Computed values

Crystal	Symmetry	Case	Method	Average Mössbauer isomer shift (IS) referenced to InSb [mm/s]
SbP4O12	P-1	121Sb Mössbauer spectrum	r2SCAN	-1.76